r²SCAN+rVV10 run on orthorhombic InSbSe(0 0 1) surface in Pnma finished: E_surf = 0.2 J m⁻²
r2SCAN run on orthorhombic DyHf4N6(1 3 0) surface in Cmcm finished: E_surf = 1.7 J m⁻²
r2SCAN run on HfVP in Pnma, (112) surface finished: E_surf = 2.3 J m⁻²
r2SCAN run on orthorhombic FeCoB(1 0 3) surface in Fmmm finished: E_surf = 2.8 J m⁻²
r2SCAN run on 6H-perovskite Ba3CeRu2O9(10-12) surface (remark: may be polar) finished: E_surf = 1.1 J m⁻²
r2SCAN run on monoclinic ordered Cd0.875Zn0.125In2Br4(0 1 0) surface in C2/m finished: E_surf = 0.1 J m⁻²
r²SCAN+rVV10 run on Sr2(O2)F2 in C2/m, (11-1) surface finished: E_surf = 0.6 J m⁻²
r2SCAN run on cubic Nb3Al2C(1 1 0) surface in P4_132 finished: E_surf = 2.4 J m⁻²
r2SCAN run on tetragonal Ba24MnSn7O40(1 0 1) surface in I-4 finished: E_surf = 0.8 J m⁻²
r2SCAN run on Ti3Cd3O in Fd-3m, (100) surface finished: E_surf = 1.0 J m⁻²
r²SCAN+rVV10 run on tetragonal In4PbBi3(1 1 4) surface in I4/mcm finished: E_surf = 0.5 J m⁻²
r²SCAN+rVV10 run on orthorhombic Ce5Zr3O16(2 2 1) surface in C222 finished: E_surf = 1.2 J m⁻²
r2SCAN run on tetragonal CaPt2AlSi(1 0 3) surface in P4/nmm finished: E_surf = 1.1 J m⁻²
r²SCAN+rVV10 run on trigonal InGe2SbTe5(01-12) surface in P3m1 finished: E_surf = 0.4 J m⁻²
r2SCAN run on orthorhombic LaGaTe2(0 2 1) surface in Pmc2_1 finished: E_surf = 0.5 J m⁻²
r2SCAN run on monoclinic BaSeO3(1 1 0) surface in P2_1/m finished: E_surf = 0.3 J m⁻²
r2SCAN run on monoclinic ordered Li2Mg0.5Hg0.5(0 0 1) surface in P2_1/m finished: E_surf = 0.6 J m⁻²
r2SCAN run on KNaSmNbO5 in P4/nmm, (101) surface finished: E_surf = 0.7 J m⁻²
r2SCAN run on triclinic Ca16TiSi7O32(0 1 0) surface in P1 finished: E_surf = 1.0 J m⁻²
r2SCAN run on tetragonal Ti3Al5(1 0 4) surface in P4/mmm finished: E_surf = 1.6 J m⁻²
r²SCAN+rVV10 run on tetragonal RbYS4(1 0 2) surface in P4/nbm finished: E_surf = 0.6 J m⁻²
r2SCAN run on rhombohedral Ba4RuO6(11-20) surface in R-3c finished: E_surf = 0.7 J m⁻²
r²SCAN+rVV10 run on Ca2Au2Bi in Cmmm, (041) surface finished: E_surf = 0.8 J m⁻²
r2SCAN run on wurtzite CdS in P63mc, (11-20) surface finished: E_surf = 0.4 J m⁻²
r2SCAN run on cubic RhIr7(1 1 0) surface in Fm-3m finished: E_surf = 3.0 J m⁻²
r2SCAN run on Cd2Si2Sb3P in C2, (001) surface (remark: may be polar) finished: E_surf = 0.6 J m⁻²
PBEsol run on tetragonal Pd2Ag2Al(1 1 0) surface in I4/mmm finished: E_surf = 1.4 J m⁻²
r2SCAN run on Nb36RhSi23 in Pmm2, (102) surface finished: E_surf = 2.4 J m⁻²
r²SCAN+rVV10 run on monoclinic Cs2WO4(4 0 -1) surface in C2/m finished: E_surf = 0.3 J m⁻²
r2SCAN run on hexagonal CaPt5(20-21) surface in P6/mmm finished: E_surf = 1.6 J m⁻²
r2SCAN run on tetragonal ordered CdSn0.5Si0.5P2(1 0 3) surface in I-4 (remark: may be polar) finished: E_surf = 0.8 J m⁻²
r2SCAN run on hexagonal Mg2Sn3O8(10-13) surface in P6_3mc (remark: may be polar) finished: E_surf = 1.2 J m⁻²